Calculated properties

ordered Sn0.5Ge0.5Te (#8), Al on the Sn site (AlSn), 1/9 substitution / r²SCAN (remark: doubtful: the cells may differ in a second way, such as a distortion that only some of them made, so their differences needn't come from the stated change) / substitutional energy: 0.4 eV